crystal; space group; case; functional; remark; result
wurtzite CoO(0001) with 5.7 bridging OH per nm² (a model of native cobalt oxide); -; "HfCl4 adsorbed on a full inhibitor layer of butanethiol (bound by BuSH + OH* → C4H9S* + H2O; 5.7 per nm²), surface cell area 1.40 nm²"; rev-vdW-DF2//r2SCAN+rVV10; "not checked against measurements; this method nearly closes the oxide's gap"; energy of molecular adsorption, with negative values meaning bound -0.28 eV
gaseous Pt(CO); -; name: carbonylplatinum; ωB97M-V//ωB97X-D3(BJ); "not checked against measurements; unsure, as CCSD(T) disagrees"; vertical IP 9.01 eV
amorphous SiO2 with a methylated surface, used as a model of SiOCH, having 2.8 Si-CH3 and 1.4 OH per square nanometer; -; reaction O-H* + RuCp2 → O-Ru(C5H5)* + CpH (RuCp2 = bis(cyclopentadienyl)ruthenium), at a gas pressure of 10 Pa, in a 1.45 nm² simulation cell; transition-state theory on HSE06-D3(BJ)//r2SCAN+rVV10; "not checked against measurements; one patch of a glass that a learned potential made; the slab may have a lower form"; "Arrhenius-form activation energy for release of the gaseous product from the surface at 250 °C 1.32 eV; log10 of the first-order rate constant for desorption of the gaseous product in s⁻¹ at 250 °C 5.9"
bare Cu(111) slab; -; "reaction Ru(tmm)(CO)3 → Ru(tmm)(CO)2* + CO* (Ru(tmm)(CO)3 = tricarbonyl(trimethylenemethane)ruthenium) at a full inhibitor layer of hexafluoroacetylacetone (enol) (bound by Hhfac → C5HO2F6* + ½ H2; 2.7 per nm²), surface cell area 1.48 nm²"; optB88-vdW//r2SCAN+rVV10; "not checked against measurements; a product has no bond to the surface, and might desorb; the inhibitors move aside, over an unknown barrier"; reaction energy from the separated reactants to the adsorbed products 0.76 eV
aqueous [CeCl(H2O)7]³⁺; -; square antiprismatic, singlet; B3LYP-D4/C-PCM with 12 explicit outer waters; -; "d_avg(Ce–Cl) 2.652 Å; average Ce–O distance to the coordinated water molecules 2.426 Å; number of hydrogen bonds accepted from the solute by outer-shell water molecules 12; count of accepted hydrogen bonds from outer-sphere water 1"
amorphous Ga-Zn oxide (Ga:Zn = 1:1); -; "O atom (neighbours Ga at 1.83 Å (which has 3 O), Ga at 1.84 Å (4 O), Zn at 2.00 Å (4 O); 3.09 Å from the defect) at an O vacancy (charge +1; the missing O was bonded to 2 Ga and 1 Zn; nearest metals Ga at 1.8 Å, Ga at 1.9 Å, Zn at 2.6 Å, Ga at 3.5 Å and Ga at 3.8 Å)"; LAK on r2SCAN geometries; "a learned potential made the glass; this form is never the stable one in HSE06"; "s-orbital spin population in the atom's PAW sphere 0.003 electrons; p spin population ρp inside the atom's PAW sphere 0.044 electrons"
aluminum adatom on the (110) surface of tungsten; -; -; optB88-vdW//rev-vdW-DF2; the same calculation in rev-vdW-DF2 missed its lab check; ΔEf (reference: Al(s)) -0.65 eV
Ge-substituted wurtzite GaN (cation-site fraction 12.5%) with compensating cation vacancies (cation-site fraction 4.17%); -; fully relaxed Ga40Ge6N48 supercell, one special quasi-random structure; LDA; the same calculation in HSE06 missed its lab check; theoretical energy gap (counting any defect levels) 0.99 eV
gas-phase reaction AlH(CH3)I → Al(CH3)I + H; -; -; a collision-limit estimate on CCSD(T)//PBE0-D3(BJ) with Lindemann falloff; not checked against measurements; log10 of the upper-bound first-order rate constant (s⁻¹) at 300 °C under 100 Pa of N2 -15.5
interstitial H in a non-crystalline In-Ga-Zn mixed oxide (In:Ga:Zn = 2:1:3 by moles of metal); -; charge -1, H bonded to an O whose Zn neighbours lie at 1.99, 2.02, 2.02 Å, next O at 1.61 Å from the H; r2SCAN; "a learned potential made the glass; this method's wavenumbers just missed their lab check"; "harmonic O–H stretch wavenumber 2994 1/cm; r(O–H) 1.001 Å; Bader atomic charge of H 0.60 e"
reaction Mo((CH3)3CN)2Cl2* → Mo((CH3)3CN)2Cl* + Cl* on Mo(110); -; -; r2SCAN+rVV10//rev-vdW-DF2; this method puts whole depositions too far uphill; reaction energy at infinite separation of the adsorbed species -0.18 eV
the gas-phase dissociative electron attachment e⁻ + CuCp2 → CuCp + Cp⁻; -; -; ωB97M-V//ωB97X-D3(BJ); not checked against measurements; thermochemical threshold at 0 K 0.10 eV
gaseous SnMe3(GeH3); -; name: (germyl)trimethyltin; PBE0-D3(BJ)//ωB97X-D3(BJ); "not checked against measurements; the ion is at best metastable"; "EA_adiab -0.08 eV; vertical detachment energy of the anion 1.14 eV"
theta-CuAl2; I4/mcm; Re on Al's site; r2SCAN; not checked against measurements; "relaxation volume ΔV_rel -4.8 Å3; slope of the defect formation energy versus biaxial strain in the (001) plane (tensile positive) -18 meV/%; formation energy change per unit tensile strain under [100] uniaxial stress -6 meV/%"
Rh (rhodium metal); Fm-3m; substrate-free layer, 0.67 nm thick, parallel to the (110) plane, 5 layers of atoms, upper face decorated with ordered oxygen adatoms (9.8 nm⁻²), J ∥ [1-10], T = 300 K; PBEsol on rescaled r2SCAN geometries; "not checked against measurements; functionals differ widely on its moments"; "ballistic Landauer conductance per unit width at μ − EF = -0.2 eV 13.4 G₀/nm; ballistic Landauer conductance per unit width at μ − EF = -0.1 eV 12.8 G₀/nm; ballistic Landauer conductance per unit width at μ − EF = +0.1 eV 11.0 G₀/nm; ballistic Landauer conductance per unit width at μ − EF = +0.2 eV 10.4 G₀/nm"
the aqueous cleavage of the Ge-H bond of GeH(GeH3)2-H (a cluster model of germanium) by HF; -; 4 further explicit waters, etchant at 1 mol/L, direct path with no adduct; ωB97M-V/SMD//B3LYP-D4; this method missed its lab check; "ΔE_elec of the reactant complex vs. separated reactants -29.0 kJ/mol; electronic energy of the transition state relative to the separated reactants (Ge-F forms, Ge-H breaks and 5 H transfers) 90.1 kJ/mol; E_elec(PC) rel. to isolated reactants -18.0 kJ/mol"